DFT results

When monoclinic Ag2CoCuF6 (space group P21/c, No. 14) is calculated with r2SCAN+U, the hole effective mass along the b axis is 1.4 m_e and the hole eff. mass (a direction) is 1.4 m_e. We ran r2SCAN on tetragonal As2CaRu (space group P4/nmm, No. 129) and found that its 4d orbital population per Ru atom (occupied states) is 7.6, its EF-referenced center of mass of the occupied Ru 4d partial DOS is -2.49 eV, its 4s orbital population per As atom (occupied states) is 1.7, its EF-referenced center of mass of the occupied As 4s partial DOS is -10.99 eV, its 4p orbital population per As atom (occupied states) is 3.7 and its EF-referenced center of mass of the occupied As 4p partial DOS is -3.21 eV. We ran r2SCAN on tetragonal BeSe2Zn (space group P-4m2, No. 115) and found that its average Zn Bader charge is 0.82 e, its average Be Bader charge is 1.64 e and its average Se Bader charge is -1.23 e. When rhombohedral CeN2Pa (space group R-3m, No. 166) is calculated with r2SCAN, the Fermi-level DOS projected onto Ce 5d orbitals (per eV per Ce atom) is 0.34, the Fermi-level DOS projected onto Ce 4f orbitals (per eV per Ce atom) is 0.92, the Fermi-level DOS projected onto Pa 6d orbitals (per eV per Pa atom) is 0.27, the Fermi-level DOS projected onto Pa 5f orbitals (per eV per Pa atom) is 0.66 and the Fermi-level DOS projected onto N 2p orbitals (per eV per N atom) is 0.029. When orthorhombic Ag2GdSe4Tb (space group Cmm2, No. 35) is calculated with r2SCAN, the shortest Ag–Se bond length is 2.72 Å, the shortest Tb–Se bond length is 2.86 Å and the shortest Gd–Se bond length is 2.88 Å. We ran r2SCAN shifted to the HSE06 gap on Er3Si3O10F (space group P21/c) (remark: 4f levels left out) and found that its direct absorption edge (α = 1 μm⁻¹) is 7.69 eV, its theoretical absorption onset relative to the band gap is 0.65 eV, its direct absorption edge (α = 10 μm⁻¹) is 8.19 eV, its α at 589 nm (direct transitions only) is 0.00 per μm and its ideal solar cell efficiency η (thickness L = 0.5 μm, direct absorption) is 0.0 %. When triclinic C32H22CuN8O4S4 (space group P1, No. 1) is calculated with r2SCAN+rVV10, the hole eff. mass (14° from [011]) is 7.6 m_e and the hole eff. mass (6° from [01−1]) is 14 m_e. We ran r2SCAN on Y5Ru2Pt (space group I4/mcm) and found that its electronic DOS at the Fermi energy is 0.76 per eV per atom. When Au5Si (space group P1) is calculated with r2SCAN (remark: metallic, and in good metals electrons carry most of the heat), the Pugh ratio (K/G) is 4.24, the compressional wave velocity is 3.01 km/s, the transverse sound velocity is 1.27 km/s, the average sound velocity is 1.44 km/s, the Debye temperature TD is 162 K and the minimum lattice thermal conductivity is 0.44 W m-1 K-1. When glaserite-type Cs3Mo2NaO8 is calculated with r2SCAN, the modulus of elasticity in shear is 12.4 GPa, the E-modulus is 32.3 GPa, the lateral contraction ratio ν is 0.30, the density is 4.30 g/cc, the inverse volume compressibility is 26.9 GPa and the A^U is 1.6. We ran r2SCAN+U on monoclinic F7MoNa3 (space group Cm, No. 8) and found that its me* is 9.50 m_e. We ran r2SCAN+SOC on RbCuCdS2 (space group Cmme) and found that its valence-band spin splitting is 0.00 meV, its linear spin-splitting coefficient for holes is 0.00 eV Å, its conduction-band spin splitting Δc is 0.00 meV and its spin-splitting strength α in the conduction band is 0.00 eV Å. When monoclinic Bi2O7Te2 (space group C2/m, No. 12) is calculated with r2SCAN, the 5p orbital population per Te atom (occupied states) is 1.9, the band center ε_5p − E_VBM of occupied Te states is -4.45 eV, the 2p orbital population per O atom (occupied states) is 5.0 and the band center ε_2p − E_VBM of occupied O states is -2.83 eV. When hexagonal NbZn2 (space group P63/mmc, No. 194) is calculated with r2SCAN, the modulus of elasticity in shear is 92.0 GPa, the E-modulus is 230 GPa, the lateral contraction ratio ν is 0.25, the density is 8.40 g/cc, the inverse volume compressibility is 155 GPa and the A^U is 0.02. We ran r2SCAN on tetragonal AlGeNi6 (space group P4/mmm, No. 123) and found that its magnetic moment per atom is 0.00 μB per atom. We ran r2SCAN on monoclinic AgBaSr (space group C2/m, No. 12) and found that its shortest Sr–Ag bond length is 3.37 Å and its shortest Ba–Ag bond length is 3.52 Å. When monoclinic Al3Ga8 (space group C2/m, No. 12) is calculated with r2SCAN, the ε″ (interband, 3 eV) is 3.7 and the ε″ (interband, 5 eV) is 0.75. When orthorhombic Cu3InO6 (space group Cmmm, No. 65) is calculated with r2SCAN, the 3d orbital population per Cu atom (occupied states) is 8.9, the band center ε_3d − E_VBM of occupied Cu states is -3.64 eV, the 5s orbital population per In atom (occupied states) is 0.5, the band center ε_5s − E_VBM of occupied In states is -5.15 eV, the 5p orbital population per In atom (occupied states) is 0.7 and the band center ε_5p − E_VBM of occupied In states is -3.74 eV. We ran r2SCAN+rVV10 on tetragonal NpCl4 (neptunium(IV) chloride) (space group I41/amd, No. 141) and found that its hull distance is 0.0 meV/atom, its cohesive energy of the solid is 4.21 eV/atom, its density is 4.92 g/cc and its formation energy per atom including spin-orbit coupling is -2.177 eV/atom. Experimentally, NpCl4 (I41/amd) has a density of 4.92 g/cm³ (ThCl4 type, body-centred tetragonal, X-ray density, X-ray diffraction) and a formation enthalpy of -236 kcal/mol, or -2.05 eV/atom (298 K). We ran r2SCAN on orthorhombic Ba3Ga9Pd2 (space group Immm, No. 71) and found that its EFG tensor eigenvalue Vzz for Pd is 4.96 ×10²¹ V/m², its EFG asymmetry (Pd) is 0.17, its magnitude of CQ(Pd) is 79.2 MHz and its highest Pd NQR frequency is 23.6 MHz. We ran r2SCAN+rVV10 on monoclinic S2Se2Y3 (space group C2/m, No. 12) and found that its ε″ (interband, 0.5 eV) is 3.9, its ε″ (interband, 0.75 eV) is 4.3, its ε″ (interband, 1 eV) is 2.4, its ε″ (interband, 1.25 eV) is 3.2, its ε″ (interband, 1.5 eV) is 2.0 and its ε″ (interband, 2 eV) is 0.64. We ran r2SCAN+rVV10 shifted to the HSE06 gap on hexagonal Cl6LaNp (space group P-6, No. 174) and found that its zero-frequency electronic refractive index is 1.85, its electronic dielectric constant is 3.42, its index of refraction at 589 nm is 1.88, its long-wavelength refractive-index anisotropy is 0.035, its birefringence Δn at 589 nm is 0.037 and its Abbe number (νd) is 47. When hexagonal AsBaPd (space group P-6m2, No. 187) is calculated with r2SCAN+rVV10, the ⟨V_Bader⟩(Ba) is 26.5 Å3, the ⟨V_Bader⟩(Pd) is 24.2 Å3 and the ⟨V_Bader⟩(As) is 26.7 Å3. We ran r2SCAN on orthorhombic COZr4 (space group Pnc2, No. 30) and found that its ε″ (interband, 3 eV) is 12 and its ε″ (interband, 5 eV) is 8.4.